Simulation summary

Ti2HgI3Br [Cm]; DFT-r2SCAN; mean distance from Br to its 3 nearest neighbours: 2.801 Å; mean distance from I to its 3 nearest neighbours: 2.826 Å
KNaTeBr4Cl2 [C2, no. 5]; DFT-r2SCAN; mean distance from Br to its 3 nearest neighbours: 3.000 Å; mean distance from Cl to its 3 nearest neighbours: 2.828 Å
Y2O2IBr [C2/m]; r2SCAN+D3(BJ); mean distance from Br to its 3 nearest neighbours: 2.915 Å; mean distance from I to its 3 nearest neighbours: 3.138 Å